We ran r²SCAN on an O atom (bonded to 3 Ga; 3.98 Å from the defect) at an O vacancy (charge +2; the missing O was bonded to 2 Ga and 1 Zn; nearest metals Ga at 2.1 Å, Ga at 2.4 Å, Ga at 2.8 Å, Ga at 3.0 Å and Zn at 3.2 Å) in amorphous In-Ga-Zn oxide (In:Ga:Zn = 1:4:1) (remark: not checked against measurements; a learned potential made the glass; without the cell's charged background, about 0.2 eV higher per unit of positive charge; with the core hole its sign may differ) and found that its initial-state ΔBE(O 1s) vs. the O mean in the defect-free film is 0.35 eV and its ΔEB(O 1s, initial state) with respect to the same site in the defect-free cell is 0.07 eV.

When an In atom (with a share of the trapped electrons; neighbours O at 2.11, 2.13, 2.15, 2.56 and 2.64 Å; nearest metal Ga at 2.71 Å; 1.66 Å from the defect) at an O vacancy (charge 0; the missing O was bonded to 1 In and 2 Ga; nearest metals Ga at 1.6 Å, In at 1.7 Å, Ga at 1.9 Å, Ga at 3.0 Å and Ga at 3.4 Å) in a-In-Ga-O (cation ratio In:Ga = 1:2) is calculated with r²SCAN (remark: such values missed their lab check, which had only other elements; a learned potential made the glass), the C_Q (e²qQ/h) of ¹¹⁵In is 218 MHz and the ηQ is 0.72.

We ran r²SCAN+rVV10 on a (001) superlattice of perovskite SrTiO3 and SrHfO3 (1 and 3 cation planes in turn, stress-free) (remark: not checked against measurements) and found that its relative energy ΔE referenced to 0.25 perovskite SrTiO₃ and 0.75 perovskite SrHfO₃ is 40.9 meV per formula unit.

We ran r²SCAN ΔSCF on HSE06 geometries on a Ga atom (bonded to 1 O at 2.04 Å and 3 As at 2.42 to 2.49 Å; 2.4 Å from the defect's centre; 1.1 Å into the GaAs from the interface) at an As dangling bond (backed by three Ga) (charge -1; 0.7 Å into the GaAs from the interface) in a stack of HfO2 on GaAs(110) (remark: atoms' shifts narrowly missed their lab check; one small model of the interface) and found that its Ga 2p CLS vs. the same atom with the defect absent is -0.53 eV.